Computed values

The (001) surface of Ta2Cr (space group I4/mmm) (9.7 Å film) was studied in HSE06, where its theoretical band gap equals 0.00 eV. Within r²SCAN, the (10-11) surface of Pt2Sn3 (space group R-3c) (11.1 Å film) (remark: doubtful) is found to have a density of states within about 0.2 eV of the Fermi level of 0.503 states/eV per atom. Mercury at the indium position in ZnIn2 (space group Fm-3m, No. 225) (1 of 16 replaced) was studied in PBEsol (remark: doubtful), where its density of states within about 0.4 eV of the Fermi level equals 0.343 states/eV per atom. Within HSE06, a slab model of the (0001) surface of HfTa2Nb2 (approximately 10 Å thick, indexed in the ordered unit cell, with Ti on the outermost Ta sites) (remark: doubtful) is found to have a work function of 3.80 eV. The (11-20) surface of BaPd2Au (space group R-3m) (11.6 Å film) was studied in HISS, where its theoretical band gap equals 0.00 eV. Within WC, the (10-10) surface plane of Ba2SrAu6 (space group P6/mmm, No. 191) (slab thickness = 14.3 Å) is found to have a density of states within about 0.2 eV of the Fermi level of 0.265 states/eV per atom. ZrTi2Mn (space group P4/mmm, No. 123) was studied in LDA (remark: doubtful: it includes the strain energy of another functional's geometry), where its energy of formation equals -0.10 eV/atom. Ru substituting for Sn in Cu2SnTe3 (space group Cm) (1 in 5) was studied in r²SCAN+rVV10, where its density of states within about 0.4 eV of the Fermi level equals 0.239 states/eV per atom.